formula, symmetry, system, method, remark, result
AlPdZr2, #123, "(110)-oriented surface, film 6.4 angstroms in thickness", r2SCAN, -, mean distance to the closest neighbouring atom 2.844 Å; extent of the slab's atomic coordinates along the surface normal 4.282 Å; minimum interatomic distance 2.812 Å
BeNaAs, #194, "neutral vacant As site, simulation box of 54 atoms", r2SCAN, -, mean outward NN displacement Δr around the defect -0.045 Å; maximum host-atom displacement 0.045 Å
Nb2CaO6, #12, "(010)-oriented surface, film 7.6 angstroms in thickness", r2SCAN, -, theoretical E_gap 4.1 eV
SnZrS2Se2, #12, "In atom occupying a Sn lattice site, 1 in every 6 substituted", r²SCAN+D3(BJ), -, lattice parameter along the a axis 13.44 Å; lattice constant b 3.739 Å; c 6.597 Å; ⟨d⟩ from the doped site to its 6 NNs 2.715 Å; volumetric strain based on volume per atom -1.158 %
Na2KAsI6, #146, "Ge atom occupying an As lattice site, 1 in every 4 substituted", HSE06, -, theoretical largest energy gap near the Fermi level 2.203 eV; theoretical occupied-unoccupied gap 0.672 eV; total spin magnetic moment of the cell 1 Bohr magnetons; largest atomic spin magnetic moment 0.176 Bohr magnetons
AlMo4GeC2, #187, -, mTASK, -, "near-Fermi-level density of states (DOS, window half-width ≈ 0.4 eV) 0.518 states/eV per atom"
Ca2AgAuAs2, P-6m2, "(11-20) surface, 4.4 Å film", r2SCAN, -, theoretical E_gap 0.7 eV
Ge4Ga4Bi4SeS3, #156, -, HSE06+D3, -, theoretical E_gap 0.4 eV
ZnAlAsS, R3m, "(11-20) surface, 7.8 Å film", HSE06, -, surface energy σ 0.6 J m-2
Al3PtSr, #42, -, r2SCAN, -, lattice parameter along the a axis 6.174 Å; lattice constant b 6.175 Å; c 10.90 Å; crystal density 5.813 g cm⁻³; mean distance to the closest neighbouring atom 2.668 Å; mean Sr–neighbor distance (16 nearest neighbors) 3.413 Å
Pd8PtAs2, #12, -, PBEsol, without LO-TO splitting, maximum zone-center phonon frequency (no LO-TO splitting) 246 cm-1
Pd2LaBaP2, #164, -, r2SCAN, -, lattice parameter along the a axis 4.246 Å; c 8.754 Å; crystal density 6.696 g cm⁻³; mean distance to the closest neighbouring atom 2.724 Å; minimum interatomic distance 2.452 Å